DFT-HSE06 gives Sc6Fe3Zn3BC2 (space group C2/m, monoclinic) (remark: doubtful: it includes the strain energy of another functional's geometry) a formation energy of -0.14 eV/atom.
DFT-r2SCAN gives the Ag_{Ni} defect (site 2 of 2) in Co3Ni4 (space group I4/mmm, tetragonal) (12.5% Ag) a density of states within about 0.4 eV of the Fermi level of 0.935 states/eV per atom, a spin polarisation near the Fermi level of -71.30 %, a net spin moment of the cell of 15.99 μB and a largest spin moment on one atom of 2.009 μB.
HISS gives Ge substituting for C (site 1 of 2) in Ta4AlC3 (space group P63/mmc) (4.17% Ge) a density of states within about 0.4 eV of the Fermi level of 0.265 states/eV per atom.
rMS-RPBEl gives a (010) slab of Ti3Ru (space group Immm, orthorhombic) (8.9 Å film) a work function of 4.38 eV.
DFT-PBEsol predicts that a (0001) slab of Pd3Te2 (space group R32, rhombohedral) (7.9 Å film) has a density of states within about 0.2 eV of the Fermi level of 0.957 states/eV per atom.
HSEsol predicts that the (111) surface of Ni2As (space group Fm-3m) (6.2 Å film) has a work function of 4.60 eV.
rVV10 gives Cu substituting for Zn in CdSnZnO3 (space group P21/m) (1 in 4) a calculated widest gap near the Fermi level of 0.207 eV and a calculated gap between filled and empty levels of 0.207 eV.
DFT-r2SCAN predicts that a (001) slab of Ba5As2 (space group C2/c, monoclinic) (4.3 Å film) has a calculated band gap of 0.00 eV.